Calculated properties

Q: What does r2SCAN+rVV10 give for KErS2(0001)/ZnSe(111)A, fit 2?
A: The work of separation is 0.344 J/m², the shortest distance across is 3.21 Å and the interface dipole is -1.73 eV.

Q: What does r2SCAN+rVV10 give for CaHCl(001)/ZnO(10-10), fit 2?
A: The work of separation is 0.355 J/m², the shortest distance across is 2.54 Å and the interface dipole is -0.541 eV.

Q: What does r2SCAN+rVV10 give for GaSe(0001) [P63/mmc]/Te2O5(001)?
A: The work of separation is 0.185 J/m², the shortest distance across is 2.86 Å and the interface dipole is -0.0121 eV.

Q: What does r2SCAN+rVV10 give for cubic ZnS(110)/LaAsTe(001), fit 2?
A: The work of separation is 0.597 J/m², the shortest distance across is 2.62 Å and the interface dipole is 0.684 eV.

Task: estimate the r2SCAN+rVV10 result for Al(111)/GaP(111)A, fit 4 (remark: this method failed a lab check: work of separation).
Answer: work of separation 1.53 J/m²

Q: What does r2SCAN+rVV10 give for La2AlSb4 (P-4m2)?
A: The shear modulus is 34 GPa and the Young's modulus is 86 GPa.

Task: estimate the r2SCAN+rVV10 with HSE06 band edges result for the MgSb2O6(100)/SnO2(100) heterointerface.
Answer: valence offset (film less substrate) -0.119 eV and conduction offset (film less substrate) 0.300 eV

Task: estimate the r2SCAN+rVV10 with HSE06 band edges result for 1L-CdCl2/1L-SnSb2Te4 (remark: this method failed a lab check: barrier for holes).
Answer: hole barrier from the lower sheet into the upper 3.93 eV

Task: estimate the r2SCAN+rVV10 result for P6/mmm ZrB2(10-11) on Pnma BaCl2(001).
Answer: shortest distance across 2.04 Å and interface dipole 1.74 eV

Task: estimate the r2SCAN+rVV10 result for Fm-3m Au(111) on Fm-3m Na2S(111).
Answer: shortest distance across 2.70 Å and interface dipole 2.26 eV

Q: What does r2SCAN with hybrid band edges give for 4H-SiC with an a-Si0.7Hf0.3O2 overlayer (remark: a learned potential made the glass)?
A: The hole barrier is 3.17 eV.

Q: What does r2SCAN+rVV10 with HSE06 band edges give for KBr(110) with a Zn(0001) overlayer?
A: The electron barrier is 2.43 eV.

Task: estimate the r2SCAN meta-GGA result for Ga2Pt4Ca (P42/mnm).
Answer: bulk modulus 163 GPa

Task: estimate the r2SCAN+rVV10 result for hexagonal C(0001)/SrGa2Te4(110), fit 2 (remark: this method failed a lab check: work of separation).
Answer: work of separation 0.137 J/m²

Q: What does r2SCAN+D4 give for tetradymite-type Sb2Te2Se?
A: The strain at the best simple match to MoS2(0001) that keeps its symmetry is 24.46 %.

Q: What does r2SCAN+rVV10 with HSE06 band edges give for BaPd(010)/CuPN2(101) (remark: this method failed a lab check: a barrier's change between two metals on one substrate)?
A: The electron barrier is 2.03 eV and the hole barrier is 1.26 eV.

Q: What does r2SCAN meta-GGA give for Sm on CdSe(10-10)?
A: The interface energy is -3.11 J/m².

Q: What does r2SCAN+rVV10 give for rutile-structured SiO2(100) with a Tl(0001) overlayer?
A: The spacing is 3.05 Å.

Q: What does r2SCAN+rVV10 give for Rh2P(111)/Ru(0001)?
A: The work of separation is 3.50 J/m², the shortest distance across is 2.42 Å and the contact potential is -0.364 eV.

Task: estimate the r2SCAN+rVV10 result for ThN(111)/α-W(100), fit 4.
Answer: work of separation 4.20 J/m², shortest distance across 1.92 Å and contact potential 0.296 eV

Task: estimate the r2SCAN+rVV10 result for YNiBi(110)/B6As(10-11).
Answer: work of separation 2.24 J/m², shortest distance across 2.04 Å and interface dipole -1.38 eV

Task: estimate the r2SCAN+rVV10 with HSE06 band edges result for the LaSeF(10-10)/Si(100) heterointerface, fit 2.
Answer: valence offset (film less substrate) -1.37 eV and conduction offset (film less substrate) -0.0414 eV

Task: estimate the r2SCAN meta-GGA result for Zr3Ba/a-SiO2 (remark: a learned potential made the glass).
Answer: effective work function 2.81 eV and work function of the parted electrode 2.23 eV

Q: What does r2SCAN+rVV10 with HSE06 band edges give for the BP(110)/MgF2(110) heterointerface?
A: The valence offset (film less substrate) is 6.05 eV and the conduction offset (film less substrate) is -1.63 eV.

Task: estimate the r2SCAN+rVV10 with HSE06 band edges result for 1L-MoSSe/1L-InSe.
Answer: electron barrier from the lower sheet into the upper 0.407 eV

Q: What does r2SCAN+rVV10 with HSE06 band edges give for Pt(100)/TlCl(100) (remark: this method failed a lab check: a barrier's change between two metals on one substrate)?
A: The electron barrier is 1.10 eV and the hole barrier is 1.17 eV.

Task: estimate the r2SCAN+rVV10 with HSE06 band edges result for Pnma Co2Si(101) on Fm-3m Li2Se(111) (remark: this method failed a lab check: a barrier's change between two metals on one substrate).
Answer: electron barrier 1.11 eV and hole barrier 2.56 eV

Q: What does HSE06 + spin-orbit coupling give for the junction between Al0.1875In0.8125As and InAs grown on Al0.1875In0.8125As(001)?
A: The electron barrier from the first layer into the second is -0.253 eV, the hole barrier from the first layer into the second is -0.152 eV, the computed first layer's gap is 0.717 eV and the computed second layer's gap is 0.313 eV.

Q: What does r2SCAN+rVV10 give for Fm-3m Al(111) on I41/amd ThSiO4(100)?
A: The shortest distance across is 1.87 Å and the interface dipole is 0.676 eV.

Task: estimate the r2SCAN+rVV10 result for CsPbF3(110)/BeO(11-20).
Answer: work of separation 0.807 J/m², shortest distance across 1.58 Å and interface dipole -1.30 eV

Q: What does r2SCAN+rVV10 with HSE06 band edges give for the InPS4(100)/Te2O5(001) heterointerface?
A: The valence offset (film less substrate) is 1.58 eV and the conduction offset (film less substrate) is 1.72 eV.

Q: What does r2SCAN+rVV10 give for TaN(10-11) [P-62m]/ZrSe3(001) (remark: this method failed a lab check: work of separation)?
A: The work of separation is 1.20 J/m².